Calculated properties

Crystal & System & Functional & Remark & Result \\
\hline
Sn-alloyed polar Pca2₁ ZrO2 with Sn on 25% of cation sites & 0 GPa, Zr24Sn8O64 quasirandom supercell, single configuration, single domain, 1-axis on the long axis, 3-axis on the polarization vector as defined from cubic fluorite & DFT (LDA) & not checked against measurements & elastic constant C44 83 GPa; elastic constant C55 69 GPa; elastic constant C66 117 GPa \\
amorphous phase of In-Ga-Zn-O with 1:3:2 cation stoichiometry & Ga atom (neighbours O at 1.83, 1.85, 1.86 and 1.92 Å; nearest metal Zn at 3.08 Å; 4.72 Å from the defect) at an O vacancy (charge +1; the missing O was bonded to 2 In and 1 Ga; nearest metals In at 1.6 Å, In at 2.3 Å, Ga at 2.8 Å, Zn at 3.3 Å and Ga at 3.4 Å) & HSE06 on r2SCAN geometries & not checked against measurements; a learned potential made the glass; this method's Ga and In couplings were 30 to 70% too small in two measured radicals; the isotropic part lacks core polarization; this form is never the stable one in HSE06 & isotropic ⁶⁹Ga hyperfine coupling 42.1 MHz; principal ⁶⁹Ga hyperfine value (smallest in size) 40.2 MHz; principal ⁶⁹Ga hyperfine value (middle in size) 40.4 MHz; principal ⁶⁹Ga hyperfine value (largest in size) 45.7 MHz \\
bare Ru(0001) & reaction Ru(EtCp)(dmpd) → C14H19Ru* + H* (by C-H scission; Ru(EtCp)(dmpd) = (2,4-dimethylpentadienyl)(ethylcyclopentadienyl)ruthenium) at a full inhibitor layer of trimethoxy(propyl)silane (bound by Si(nPr)(OMe)3 → SiC6H15O3* + ½ H2; 1.9 per nm²), 1.57 nm² cell & rev-vdW-DF2//r2SCAN+rVV10 & not checked against measurements; an unconfirmed saddle & transition-state energy (relative to the separated reactants) 1.38 eV; activation barrier (from the adsorbed state) 2.01 eV; shift of the transition-state energy by the inhibitor (inhibited less uninhibited surface, each at its best site) 2.54 eV \\
the gas-phase dissociative ionization e⁻ + SiCl2(NCMe) → SiCl2⁺ + MeCN + 2 e⁻ & NCMe: acetonitrile & PBE0-D3(BJ)//ωB97X-D3(BJ) & not checked against measurements & thermochemical threshold energy at 0 K 9.97 eV \\
gas-phase reaction SiBr3I → SiBr3 + I & - & ωB97M-V//PBE0-D3(BJ) & - & reaction enthalpy at 298 K 279.7 kJ/mol \\
SiHCH3 adsorbed on the TiSi2 (131) facet terminated by silicon and titanium (C54 structure, a axis shortest, c axis longest) & - & r2SCAN+rVV10//rev-vdW-DF2 & the same calculation in rev-vdW-DF2 missed its lab check & formation energy (against CH4(g), SiH4(g) and H2(g)) -1.21 eV \\
InGaZnO4 in the amorphous phase & Zn atom (bonded to 5 O; 3.42 Å from the defect) at an O vacancy (charge 0; the missing O was bonded to 1 In and 2 Zn; nearest metals Zn at 1.9 Å, In at 1.9 Å, Zn at 2.3 Å, Ga at 2.8 Å and Ga at 3.0 Å) & LAK on r2SCAN geometries & such values missed their lab check; a learned potential made the glass; the sign means little, as η is near 1 & quadrupole coupling C_Q of ⁶⁷Zn 24.8 MHz \\
cleavage of the Ti–O bond by HF in water for the Ti(OH)3-OTi(OH)3 cluster model of TiO2 & 3 additional explicit water molecules, 1 M etchant, pathway in which the metal first binds the incoming group & B3LYP-D4/C-PCM & this method missed its lab check; the metal has fewer neighbors than in many solids, so may react far more easily than its film; the metal may hold too few waters; ωB97M-V's barriers on metals are below measured ones; forms with a further bridge, which can be much lower, were left out & Gibbs energy rise at 25 °C (between the two points that set ωB97M-V's barrier) 42.6 kJ/mol \\
Al vacancy at the C15-Al2Y(100) surface with Y termination & bulk-truncated surface, most stable termination & RPBE & not checked against measurements; its lowest form is Y vacancy plus Y on Al's site; may include the magnetism of the slab's underside; uses lower magnetic states in which it wasn't relaxed; this ideal face wouldn't be stable in equilibrium & effective formation energy (against the bulk, stoichiometric crystal at 300 °C) 0.28 eV \\
HfO2 in the tetragonal P42/nmc phase with 25% germanium substitution on the cation sublattice & relaxed lattice parameters and positions (zero stress), one Hf24Ge8O64 SQS, no configurational averaging & r2SCAN+rVV10 & the tetragonal cell is distorted, and is tetragonal only on average & mean Bader charge of Ge 2.52 e; mean Bader charge of Hf 2.73 e; mean Bader charge of O -1.34 e \\
amorphous phase of In-Ga-Zn-O with 4:2:3 cation stoichiometry & O vacancy (charge +1; the missing O was bonded to 2 In and 1 Zn; nearest metals In at 2.0 Å, Zn at 2.1 Å, In at 2.2 Å, Ga at 3.5 Å and In at 3.5 Å) & DFT-HSE06 & not checked against measurements; a learned potential made the glass; it may ionize in a larger cell & energy relative to the mean of the two neighbouring charge states (positive if this form is never stable) 0.70 eV \\
solid Hf(C5Me5)(C9H13N2)(Me)2 (C9H13N2 has SMILES CC(C)(C)N=Cc1ccc[n-]1) & molecular solid crystallizing in P21/c, primitive cell containing 4 formula units & r2SCAN+rVV10//rev-vdW-DF2 & the same calculation in rev-vdW-DF2 missed its lab check on differences between like compounds & static sublimation energy (no vibrations) 141.8 kJ/mol; sublimation enthalpy at 298 K (estimated as the static energy minus 2RT) 136.8 kJ/mol \\